First-principles data

compound; symmetry; case; theory; remark; result
WNbBa2O6; Fm-3m, no. 225; neutral vacant niobium site (Va_{Nb}), Nb-rich regime; r2SCAN+U; -; defect formation enthalpy ΔH_f 4.97 eV
ordered Mg0.75Cd0.25Te; P-43m, no. 215; lithium on the cadmium site (Li_{Cd}); DD-RSH-CAM; further charges may be stable; "(+/−) transition level above the valence band 0.61 eV; (+/−) transition level below the conduction band 2.73 eV"
ZrMnP; Pnma; (001) surface, ending in Zr over P; r²SCAN; -; Δz of surface Zr (positive away from the slab center) -0.01 Å
(211) Cr3Si-type Nb3Sb surface; -; top layer Nb, then NbSb; r²SCAN; -; Δz of surface Nb (positive away from the slab center) -0.29 Å
Ga2GeSe; I-42d, no. 122; selenium antisite on the germanium site (Se_{Ge}), in the growth environment that most promotes this defect; r2SCAN with HSE06 band edges; further charges may be stable; defect formation energy with E_F halfway between the VBM and CBM 0.87 eV
SrVO5SeF; Pbca, no. 61; interstitial fluorine (F_{i}); r2SCAN with HSE06 band edges; -; "number of unpaired electrons (q = +1) 0.00; number of unpaired electrons (q = 0) 1; number of unpaired electrons (q = -1) 0.00"
Ga3Hf2; Fdd2, no. 43; dilute limit of Zn doping; r²SCAN; "it replaces Ga; with a chemical potential of -0.39 eV for the replaced atom"; impurity solution energy relative to its pure element -0.02 eV
(011) VGaO4 surface; Cmcm, no. 63; top layer 3 O, then O, from the bulk band edges; HSE06; -; IP 9.47 eV
Tb2SiCl2; P-3m1, no. 164; interstitial terbium (Tb_{i}), in the growth environment that most promotes this defect; r2SCAN+rVV10 with HSE06 band edges; further charges may be stable; defect formation energy with E_F halfway between the VBM and CBM 0.89 eV
K2AgAs3Se6; P21/c; Sr on Ag's site; HSE06; further charges may be stable; "(+/−) transition level above the valence band 1.45 eV; (+/−) transition level below the conduction band 0.69 eV"
La2Co3NiP4; P-4m2; (001) surface, ending in Co over 2 P and, on the other side, ending in La over P; r²SCAN; -; "average surface energy 1.74 J m⁻²; mean direction-averaged surface stress (tensile positive) 1.2 N/m"
β-ZnP2; -; silicon on the phosphorus site (Si_{P}), at (0.08, 0.74, 0.89), Wyckoff 4e, for the growth condition that minimizes the defect's E_f; r2SCAN with HSE06 band edges; -; defect formation energy with E_F halfway between the VBM and CBM 1.28 eV
C12H12Br2CdN2O2; P-1, no. 2; sulfur on the oxygen site (S_{O}); r2SCAN+rVV10 with HSE06 band edges; -; "no-phonon line energy for electron trapping by the defect in charge state +2 3.15 eV; reorganisation energy λ for electron capture by a centre of charge +2 1.07 eV; average phonon energy for electron capture in charge state +2 43 meV; classical barrier for electron capture by multiphonon emission at a center of charge +2 1.00 eV; free-to-bound emission peak (radiative electron capture, initial q = +2) 2.07 eV; PL FWHM (300 K, electron capture, initial charge +2) 0.61 eV"
Ga2InN3; Cmc2_1, no. 36; carbon on the nitrogen site (C_{N}), Wyckoff site 4a, x = 0, y = 0.19, z = 0.59; r2SCAN with HSE06 band edges; -; "number of unpaired electrons (q = 0) 1; number of unpaired electrons (q = -1) 0.00"
(010) wurtzite-derived CdGeN2 surface; -; top layer N, then CdGe, from the bulk band edges; r²SCAN; -; IP 6.13 eV
PtOF2; Pca2_1, no. 29; interstitial oxygen (O_{i}); DD-RSH-CAM; -; "(+/0) donor level above the valence band 1.34 eV; (+/0) donor level below the conduction band 2.27 eV"
Ti2TeS3; Pm; -; r2SCAN+rVV10; -; theoretical band gap with SOC 0.00 eV
CrGe; P213; (111) surface, ending in half a plane of Ge over Cr; r²SCAN; -; work function Φ 4.34 eV
(001) GaTi3C surface; Cmcm, no. 63; top layer TiGa, then Ti; r²SCAN; -; work function Φ 4.12 eV
Ga4HgAs4Se; R3m, no. 160; lithium on the mercury site (Li_{Hg}); r2SCAN+rVV10 with HSE06 band edges; -; "(0/−) acceptor level above the valence band 0.02 eV; (0/−) acceptor level below the conduction band 0.96 eV"
Sr6CaHfB6O18; R-3, no. 148; aluminum on the hafnium site (Al_{Hf}); r2SCAN with HSE06 band edges; further charges may be stable; "no-phonon line energy for electron trapping by the defect in charge state 0 4.92 eV; reorganisation energy λ for electron capture by a centre of charge 0 1.41 eV; average phonon energy for electron capture in charge state 0 79 meV; lower limit of the Huang-Rhys parameter for electron capture at q = 0 17.8; classical barrier for electron capture by multiphonon emission at a center of charge 0 2.18 eV; free-to-bound emission peak (radiative electron capture, initial q = 0) 3.51 eV"
(101) HfS3 surface; P2_1/m, no. 11; top layer S, then S and HfS, from the bulk band edges; r2SCAN+rVV10; -; CBM depth below vacuum 4.62 eV
(100) HfMg3Sc4 surface; P4/mmm, no. 123; top layer half a layer of Sc, then Mg3Hf; r²SCAN; -; "average surface energy 1.38 J m⁻²; mean direction-averaged surface stress (tensile positive) 1.2 N/m"
BeCd4Se5; I-4, no. 82; vacant selenium site (Va_{Se}), 2c position, (x, y, z) = (0, 0.5, 0.25), growth chemical potentials minimizing the defect's E_form; r2SCAN+rVV10 with HSE06 band edges; -; defect formation energy with E_F halfway between the VBM and CBM 1.42 eV
(100) α-ZnSO4 surface; -; top layer half a layer of Zn, then 3 O, from the bulk band edges; r²SCAN; -; CBM depth below vacuum 2.65 eV
Sb2TeSe2; R-3m; (01-18) surface, ending in Se over Sb; r2SCAN+rVV10; -; surface formation energy 0.27 J m⁻²
(110) AlVFe2 surface; Fm-3m, no. 225; top layer AlVFe2, then AlVFe2; r²SCAN; -; surface formation energy 3.30 J m⁻²
cassiterite (SnO2); -; vacant oxygen site neighboring a hydrogen interstitial (Va_{O}–H_{i}); PBE0; -; complex binding energy (positive = bound) for Va_{O}[2+] + H_{i}[+] ⇌ (Va_{O}-H_{i})[3+] -0.60 eV
ordered Mg0.75Hg0.25Te; P-43m, no. 215; mercury antisite on the magnesium site (Hg_{Mg}), in the growth environment that most promotes this defect; r2SCAN+rVV10 with HSE06 band edges; -; "defect formation energy at the valence band maximum (q = +2) 0.05 eV; defect formation energy at the valence band maximum (q = 0) 0.03 eV"
pucherite (VBiO4); -; nickel on the vanadium site (Ni_{V}), in the growth environment that most promotes this defect; r2SCAN with HSE06 band edges; further charges may be stable; defect formation energy with E_F halfway between the VBM and CBM 1.67 eV
(001) Sn2SrSe3 surface; Immm, no. 71; top layer SnSe, then SrSe, from the bulk band edges; r2SCAN+rVV10; -; CBM depth below vacuum 4.52 eV
monoclinic HfO2; P21/c; C on O's site next to Mg on Hf's site; r²SCAN; -; "lowest total energy found for defects 3.84 Å apart minus that of the nearest pair in the -4 charge state -0.83 eV; lowest total energy found for defects 4.02 Å apart minus that of the nearest pair in the -4 charge state -0.70 eV; lowest total energy found for defects 4.24 Å apart minus that of the nearest pair in the -4 charge state -0.83 eV; lowest total energy found for defects 4.36 Å apart minus that of the nearest pair in the -4 charge state -0.89 eV; lowest total energy found for defects 4.45 Å apart minus that of the nearest pair in the -4 charge state -0.78 eV; lowest total energy found for defects 4.49 Å apart minus that of the nearest pair in the -4 charge state -0.66 eV"